Computed values

[transition-state theory on RPBE with r2SCAN+rVV10's prefactor] Cu self-adatom at a close-packed step on Cu(100), Sn impurities filling alternate edge positions (remark: the same calculation in r2SCAN+rVV10 missed its lab check on barriers; the adatom is metastable, as it's lower once it enters or rearranges the surface; the added element's arrangement is assumed): on-terrace surface-diffusion hopping rate per path at 25 °C = 8700 s⁻¹, on-terrace surface-diffusion hopping rate per path at 100 °C = 470000 s⁻¹, on-terrace surface-diffusion hopping rate per path at 250 °C = 4.4e+07 s⁻¹, on-terrace surface-diffusion hopping rate per path at 400 °C = 5.5e+08 s⁻¹
[HISS] a regular Hf-O bond near the interface of amorphous HfO2 on amorphous In2O3, 1.5 Å into the amorphous HfO2 from interface 2, total charge 0, reaction: Hf-O + H2O → Hf-OH + H-O (remark: one path at one site in one model; the bonds that change differ from those named; not checked against measurements): forward barrier height = 0.96 eV, reverse activation energy = 0.30 eV, total-energy change from initial to final state = 0.66 eV
[B3LYP-D4/C-PCM] third transition state in the aqueous cleavage of the Ti-N bond of Ti(OH)3-NH2 (a cluster model of the oxidised surface of a nitride of Ti) by H3PO4, 3 further explicit waters, etchant at 1 mol/L, a path on which the metal first binds the new group; at this point: Ti-N breaks and H transfer: titanium–nitrogen separation along the bond to the leaving group = 3.001 Å, magnitude of the imaginary vibrational frequency = 203 cm^-1
[r2SCAN] amorphous multicomponent oxide with In, Ga and Zn cations in a mole ratio of 1:2:1, H atom (neighbours Ga at 1.58 Å (which has 3 O), Zn at 2.05 Å (4 O); nearest O at 2.40 and 2.52 Å) at interstitial H (charge -1; as H on metal; nearest metals Ga at 1.6 Å, Zn at 2.1 Å, Ga at 2.7 Å, Ga at 3.1 Å and Ga at 3.2 Å) (remark: such values missed their lab check, which had only other elements; a learned potential made the glass; usually not the lowest form at this charge; includes a lasting rearrangement of the glass): nuclear quadrupole coupling constant C_Q of ²H = 0.072 MHz, electric field gradient asymmetry parameter = 0.21
[PBEsol + Boltzmann transport with a constant mean free path] palladium triphosphide (Im-3, No. 204), r2SCAN-relaxed structure (remark: not checked against measurements): transverse orbital magnetoresistance ratio averaged over three axes for field times mean free path of 100 T nm = 3.8 %, transverse orbital magnetoresistance ratio averaged over three axes for field times mean free path of 1000 T nm = 72 %, longitudinal Lorentz-force magnetoresistance Δρ/ρ0 (three-axis mean, B × mean free path = 100 T nm) = 2.2 %, longitudinal Lorentz-force magnetoresistance Δρ/ρ0 (three-axis mean, B × mean free path = 1000 T nm) = 32 %
[scalar-relativistic r2SCAN] isolated neutral B–Na diatomic system, lowest state identified, negative values mean the sodium end is negative: net electric dipole at a pair distance of 2 Å = 5.11 D, net electric dipole at a pair distance of 2.2 Å = 5.56 D
[r2SCAN] molybdenum disilicide (I4/mmm, No. 139), freestanding [110]-oriented nanowire, 0.95 nm in diameter,, modeled as a periodic Mo₈Si₁₆ cell of 24 atoms (remark: this method missed its lab check on elements' work functions; partly reconstructed from the ideal cut; magnetic here, unlike the bulk, perhaps spuriously): electron work function = 4.42 eV
[r2SCAN] Ga dangling bond (backed by two As and one O) with Mg in place of the Ga near the interface of Al2O3 on Ga-terminated GaAs(001), 0.7 Å into the GaAs from interface 1, its upper cation-terminated (001) face against Al₂O₃ (remark: one site in one model; shallow levels aren't counted; the defect moves or rebonds away from this site): stable charge state across the GaAs band gap = 0.00 e
[LAK + Boltzmann transport with a constant relaxation time] HfRuSi (Ima2), r2SCAN structure, axes c < a < b (remark: the same calculation in r2SCAN missed its lab check on Hall coefficients for a constant mean free path; so anisotropic that a polycrystal's value can lie far from the mean): ordinary low-field Hall coefficient RH for B ∥ a at 295 K (negative for electrons) = 4.92 ×10⁻¹⁰ m³/C, low-field ordinary Hall constant at 295 K for a field applied along the b direction (positive if hole-like) = 5.48 ×10⁻¹⁰ m³/C, ordinary weak-field Hall coefficient at 295 K with the field along the c axis (negative for electron-like carriers) = -3.76 ×10⁻¹⁰ m³/C, ordinary Hall coefficient R0 in the weak-field limit at 295 K, averaged over directions (negative for electron-like carriers) = 2.21 ×10⁻¹⁰ m³/C
[HISS] monoclinic HfO2 (P21/c), Nb on Hf's site, net spin 1 μB at charge 0 and 2 μB at charge -1: ΔQ (0/-1) = 1.47 amu^½ Å, maximum ionic displacement between the 0 and -1 charge states = 0.11 Å
[CCSD(T)//ωB97X-D3(BJ)] the gas-phase ion-pair formation e⁻ + RhOBr2 → RhOBr⁺ + Br⁻ + e⁻ (remark: not checked against measurements; some of this molecule's thresholds have a large triples correction; a ground state's spin is unsure): thermochemical onset at 0 K = 8.96 eV
[PBEsol] vacancy-compensated P42/nmc HfO₂ with 12.5 cation% Y and 3.12% of the O sites empty (dopants filling adjacent cation layers in sequence, layer normal along c of the polar phase), no applied stress or strain, modeled with a Hf₂₈Y₄O₆₂ cell (remark: the same calculation in r2SCAN+rVV10 missed its lab check; the tetragonal cell is distorted, and is tetragonal only on average): mean static relative permittivity at constant strain = 29.8, smallest principal static relative permittivity, strain-clamped = 24.8, intermediate principal static κ at fixed strain = 31.7, largest eigenvalue of the static dielectric tensor at fixed strain = 32.7
[rev-vdW-DF2//r2SCAN+rVV10] Cl-covered Mo(110) (3.6 Cl atoms per nm² on the terrace), etch step *MoOCl2 + *Cl → MoOCl3(g) (the Mo is an adatom, and takes Cl from the terrace), 1.12 nm^2 surface supercell (remark: not checked against measurements; a structure isn't fully relaxed): reaction energy to the most stable adsorbed product state found = 0.45 eV
[rev-vdW-DF2//r2SCAN+rVV10] GaEt3 adsorbed on a free sheet of graphene, intact molecule, surface coverage 0.77 nm^-2 (remark: not checked against measurements): adsorption energy, negative when adsorption is favourable = -0.67 eV
[r2SCAN+rVV10] a rearranged form of hydroxylated hexagonal La2O3(0001), with OH, after replacing 5.0 OH per nm² by Br, 1.20 nm² cell (remark: a rebuilt layer, which a real surface needn't reach): no. of broken back bonds (whole cell) = 1
[r2SCAN+rVV10] structurally rearranged amorphous SiO₂ carrying free OH groups after adsorbing 2.8 HCl molecules per square nanometer, 1.45 nm^2 surface supercell (remark: a rebuilt layer, which a real surface needn't reach; one patch of a glass that a learned potential made): q_Cl from Bader charge analysis, averaged over added Cl with 1 Si in the first coordination shell = -0.78 e, d(Cl-Si), mean for added Cl bonded to 1 Si = 2.014 Å
[r2SCAN+rVV10] surface-hydroxylated m-ZrO₂(-111) (4.5 OH_br/nm²), C atom (in C6H6N; bonded to N and 2 C) of the adsorbed product of the step OH* + aniline → NHPh* + H2O, coverage 0.75 × 10¹⁴ cm⁻² (remark: the product may have lower forms): bond distance R(C–N) = 1.38 Å, internuclear distance of the carbon-carbon bond = 1.41 Å, vertical offset Δz from the highest non-H atom of the pre-adsorption surface = 1.2 Å
[r2SCAN+rVV10] amorphous WO3 with 4.1 OH per nm² (a model of tungsten's native oxide), reaction O-[C3H9Si]* + Hf(NMe2)4 → O-Hf(NMe2)3* + [C3H9Si]NMe2 (Hf(NMe2)4 = tetrakis(dimethylamido)hafnium) at a full inhibitor layer of (dimethylamino)trimethylsilane (bound by SiMe3(NMe2) + H* → SiC3H9* + C2H7N; 2.7 per nm²), 1.46 nm² cell (remark: not checked against measurements; a surface atom is drawn up, over an unknown barrier; one patch of a glass that a learned potential made): ΔE_rxn (separated reactants → adsorbed products) = 0.53 eV, reaction energy between isolated reactants and isolated products = 0.56 eV
[r2SCAN] amorphous multicomponent oxide with In, Ga and Zn cations in a mole ratio of 3:1:1, Zn atom (neighbours O at 1.97, 2.00 and 2.00 Å; H at 1.76 Å; nearest metal In at 3.08 Å; 1.76 Å from the defect) at an O vacancy holding two H (charge +2; as one H on metal and a hydroxyl; the missing O was bonded to 1 In and 3 Zn; nearest metals In at 2.0 Å, Zn at 2.1 Å, Zn at 2.3 Å, Zn at 2.8 Å and Zn at 3.1 Å) (remark: not checked against measurements; a learned potential made the glass; without the cell's charged background, about 0.2 eV higher per unit of positive charge; with the core hole its sign may differ): initial-state chemical shift of the Zn 1s binding energy from its mean in the defect-free film = 0.93 eV, initial-state zinc 1s core-electron binding energy minus that of the same atom without the defect = 0.83 eV
[r2SCAN] amorphous InGaZnO4 of low density (5.24 g/cm³), O atom (bonded to 2 In and 1 Zn; 3.93 Å from the defect) at interstitial H (charge -1; as H on metal; nearest metals In at 1.9 Å, In at 2.1 Å, Ga at 3.1 Å, Zn at 3.3 Å and Zn at 3.5 Å) (remark: such values missed their lab check; a learned potential made the glass; usually not the lowest form at this charge): NQCC C_Q for ¹⁷O = 6.19 MHz, electric field gradient asymmetry parameter = 0.31
[r2SCAN] amorphous oxide of In and Zn in the atomic ratio 1:1, Zn atom (bonded to 4 O at 1.92 to 1.98 Å), quenched sample no. 2, free of defects (remark: such values missed their lab check; a learned potential made the glass): ⁶⁷Zn quadrupole coupling C_Q (eQV_zz/h) = 18.4 MHz, electric field gradient asymmetry parameter = 0.71
[PBEsol] Si (001) (2×1 phase, H-capped elsewhere), band of the antisymmetric Ge-H stretch of GeH3 bonded to Ge (2 modes per cell) at the reacting site after the step GeH4(g) → GeH3* + H* (at the two atoms of one dimer (bare Si and bare Ge)), supercell cross-section 2.4 nm² (remark: not checked against measurements; the product may have lower forms): IR intensity per cell with the field normal to the surface = 5.5 km/mol
[ωB97M-V//ωB97X-D3(BJ)] gas-phase dissociative ionization e⁻ + SiF(OMe)2 → Si(OMe)2⁺ + F + 2 e⁻ (remark: not checked against measurements): thermochemical onset at 0 K = 12.95 eV
[r2SCAN+rVV10 + spin-orbit coupling] W_S substitution with a neighbouring V_S on the far side of free-standing 1L 2H-WS₂ (remark: such values missed their lab check): ε(2+/+) − Ev = -0.83 eV, Ec − ε(2+/+) = 2.54 eV, (+2/+1) transition level referenced to vacuum = -6.55 eV, ε(+/0) − Ev = 0.20 eV, Ec − ε(+/0) = 1.51 eV, (+1/0) transition level referenced to vacuum = -5.52 eV
[r2SCAN] amorphous oxide of In and Ga in the atomic ratio 1:2, Ga atom (bonded to 4 O; 3.57 Å from the defect) at an O vacancy holding one H (charge -1; as H on metal; the missing O was bonded to 1 In and 3 Ga; nearest metals In at 2.0 Å, Ga at 2.1 Å, Ga at 2.2 Å, Ga at 2.4 Å and Ga at 3.2 Å) (remark: not checked against measurements; a learned potential made the glass; metals trap two of the electrons, and in HSE06 such forms are almost never as stable as charge +1; without the cell's charged background, about 0.2 eV higher per unit of positive charge; with the core hole its sign may differ): initial-state chemical shift of the Ga 1s binding energy from its mean in the defect-free film = 0.32 eV, initial-state gallium 1s core-electron binding energy minus that of the same atom without the defect = 0.07 eV
[LAK on r2SCAN geometries] amorphous oxide of Ga and Zn in the atomic ratio 2:1, O atom (bonded to 2 Ga and 1 Zn; to 3 Ga and 1 Zn without the defect; 3.86 Å from the defect) at interstitial H (charge +1; as a hydroxyl; nearest metals Zn at 2.3 Å, Ga at 2.4 Å, Zn at 2.6 Å, Zn at 2.8 Å and Ga at 3.1 Å) (remark: such values missed their lab check; a learned potential made the glass): NQCC C_Q for ¹⁷O = -3.24 MHz
[ωB97M(2)//PBE0-D3(BJ)] the gas-phase reaction H2 → 2 H (remark: not checked against measurements): 298 K enthalpy of reaction = 431.7 kJ/mol
[RPBE on r2SCAN+rVV10 geometries] one V atom on free-standing monolayer 1H-MoS2 with two neighbouring empty S columns (remark: not checked against measurements; a trap on the path costs more to leave; assumes that the spin changes freely; leaving the opening costs more): energy barrier for passing through the monolayer from the landing site = 1.63 eV
[optB88-vdW//r2SCAN+rVV10] amorphous Al2O3 with 7.2 OH per nm², reaction [C4H7O2]* + MoCl5 → Cl* + [C4H7O2]MoCl4* at a full inhibitor layer of butanoic acid (bound by nPrCOOH + OH* → C4H7O2* + H2O; 4.5 per nm²), less one molecule per cell,, 1.11 nm² cell (remark: not checked against measurements; one patch of a glass that a learned potential made; the reference layer relaxed to a lower form; the slab has a lower form): ΔE_rxn (separated reactants → adsorbed products) = -0.14 eV
[RPBE//rev-vdW-DF2] the reaction Mo(NH2)Cl* → MoCl* + NH2* on Mo/N-terminated β-Mo2N(001) (remark: this method puts whole depositions too far uphill; the program warned about an electronic state): ΔEr (each adsorbed species calculated separately) = 0.55 eV
[HSE06 ΔSCF on r2SCAN+rVV10 geometries] amorphous Si3N4 with 4.3 NH2 and 4.3 NH per nm², surface N atom (bonded to 2 Si, and to C of the adsorbate; 2.5 Å below the adsorbate-free surface's top heavy atom) beside reacted C2H4 (inserted into a surface Si-N bond), coverage 0.86 per nm² (remark: its lab check passed, but had no case like this; one small patch, and a learned potential made the glass; the surface is metastable, as it has a lower form; other products may be lower): N 1s core ionization energy (relative to the vacuum level of the surface with no adsorbate, calibrated using one experimental peak) = 401.34 eV, N 1s core-level shift with respect to the substrate line = 0.26 eV
[r2SCAN+rVV10] short-circuited Mo(110)/Hf₀.₅Zr₀.₅O₂(001)/Mo(110) capacitor with a polar Pca2_1 film, 8 cation planes thick, ordered alloy, bcc Mo strained to fit the film, abrupt single-domain model, polarization counted from cubic fluorite, with 1 O added for each outermost cation at its top interface, polarized away from the top interface, at the interface that the polarization points away from (remark: not checked against measurements): interfacial O–Mo contact density (O in the film, Mo in the electrode) = 36.6 per nm², min. contact length (film O to electrode Mo) = 1.97 Å, average contact length d_avg from oxygen in the film to molybdenum in the electrode = 2.13 Å, interfacial Hf–Mo contact density (Hf in the film, Mo in the electrode) = 8.8 per nm², min. contact length (film Hf to electrode Mo) = 3.09 Å, average contact length d_avg from hafnium in the film to molybdenum in the electrode = 3.49 Å